[r2SCAN+U] Ba3LaFe2O9 in P-3m1, No. 164: mean Bader charge (Ba) = 1.58 e, mean Bader charge (La) = 2.06 e, mean Bader charge (Fe) = 1.95 e, mean Bader charge (O) = -1.19 e
[r2SCAN shifted to the HSE06 gap] Na5ErMo4O16 in I41/a, No. 88: refractive index at long wavelengths = 1.91, electronic permittivity = 3.63, refractive index at 589 nm = 1.95, birefringence at long wavelengths = 0.002, birefringence at 589 nm = 0.003, Abbe number = 30
[DFT-r2SCAN] CrCo5Al6 in Cmmm, No. 65: nearest neighbours (Co–Al) = 2.43 Å, nearest neighbours (Cr–Al) = 2.53 Å
[DFT-r2SCAN] HfTiNi2Cu2Al2 in P-4m2: mean Bader basin volume (Hf) = 13.2 Å³, mean Bader basin volume (Ti) = 9.8 Å³, mean Bader basin volume (Ni) = 17.6 Å³, mean Bader basin volume (Cu) = 16.1 Å³, mean Bader basin volume (Al) = 8.9 Å³
[r2SCAN+rVV10] YHgTc2O8 in P-3m1, No. 164: magnetisation = 0.049 T, spin polarisation at Fermi level = 93 %
[r2SCAN+U+rVV10] CsCrVI6 in P312, No. 149: calculated band gap = 0.88 eV
[DFT-r2SCAN] La2Ni2Ga in C2/c, No. 15: bulk modulus = 77 GPa
[DFT-r2SCAN] Ba3Ag2Zn in Pnma, No. 62: electrons per atom (filled shells, Ba 5p) = 6.0, band centre from the Fermi level (filled shells, Ba 5p) = -14.49 eV, electrons per atom (filled shells, Ag 4d) = 9.9, band centre from the Fermi level (filled shells, Ag 4d) = -4.94 eV, electrons per atom (filled shells, Zn 3d) = 10, band centre from the Fermi level (filled shells, Zn 3d) = -7.48 eV
[DFT-r2SCAN] Ti5PdZn6 in Immm, No. 71: states at the Fermi level per eV per atom of its element (Ti 3d) = 0.91, states at the Fermi level per eV per atom of its element (Pd 4d) = 0.31, states at the Fermi level per eV per atom of its element (Zn 3d) = 0.014
[DFT-r2SCAN] KHoSiS4 in P21, No. 4: electron mass (along b) = 0.87 m_e, electron mass (at 3° from a) = 1.1 m_e, electron mass (at 3° from the normal to the ab plane) = 8.0 m_e
[DFT-r2SCAN] Hf3Mn in Immm, No. 71: field gradient Vzz (Mn) = 3.06 ×10²¹ V/m², field gradient's asymmetry (Mn) = 0.22, quadrupole coupling size (Mn) = 24.4 MHz, highest NQR line (Mn) = 7.26 MHz
[DFT-r2SCAN] Fe2Pd8Bi in C2/m: sizes of spin moments (with spin-orbit coupling, Fe) = 3.52 μB, net spin moment (with spin-orbit coupling) = 8.41 μB per formula unit
[DFT-HSE06] CsCeSeS in P-6m2, No. 187: calculated band gap = 2.96 eV
[DFT-r2SCAN] LuBiO4 in P21/c: mean electron mass = 0.37 m_e
[DFT-r2SCAN] Mg2NiRh2PdZn2 in P-4m2, No. 115 (remark: metallic, and in good metals electrons carry most of the heat): bulk over shear modulus = 2.19, longitudinal sound speed = 5.31 km/s, transverse sound speed = 2.83 km/s, mean sound speed = 3.16 km/s, Debye temperature = 393 K, minimum lattice thermal conductivity = 1.1 W/(m K)
[DFT-r2SCAN] ZrNi2Au in I-4m2, No. 119: mean Bader basin volume (Zr) = 12.4 Å³, mean Bader basin volume (Ni) = 13.2 Å³, mean Bader basin volume (Au) = 19.7 Å³
[DFT-r2SCAN] BaSc2O(BO3)2 in R32, No. 155: distance to the next valence band = 0.19 eV
[DFT-r2SCAN] Ag6Zn2Ga3 in R-3m: reflectance (450 nm) = 82 %, reflectance (550 nm) = 84 %, reflectance (633 nm) = 85 %, reflectance (650 nm) = 85 %
[DFT-r2SCAN] MoCoNi2 in I-4m2, No. 119: reflectance (450 nm) = 69 %, reflectance (550 nm) = 64 %, reflectance (633 nm) = 62 %, reflectance (650 nm) = 62 %
[DFT-r2SCAN] Ba4Ir3NbO12 in R-3m, No. 166: electron mass (in the ab plane) = 1.5 m_e, electron mass (along c) = 0.35 m_e
[DFT-r2SCAN] Rh2Al in Cmcm, No. 63: states at the Fermi level = 0.66 per eV per atom
[DFT-r2SCAN] WGa12Al6 in R-3: electrons per atom (filled shells, W 5d) = 5.4, band centre from the Fermi level (filled shells, W 5d) = -2.67 eV, electrons per atom (filled shells, Ga 4s) = 1.1, band centre from the Fermi level (filled shells, Ga 4s) = -6.19 eV, electrons per atom (filled shells, Ga 4p) = 2.0, band centre from the Fermi level (filled shells, Ga 4p) = -4.04 eV
[r2SCAN shifted to the HSE06 gap] Ca2AcCuS4 in Cmcm, No. 63: refractive index at long wavelengths = 2.35, electronic permittivity = 5.55, refractive index at 589 nm = 2.48, birefringence at long wavelengths = 0.091, birefringence at 589 nm = 0.119, onset of direct absorption at 1 per μm = 2.80 eV
[DFT-r2SCAN] Cu6InO8 in Fm-3m, No. 225: electrons per atom (filled shells, O 2p) = 5.0, band centre from the Fermi level (filled shells, O 2p) = -4.26 eV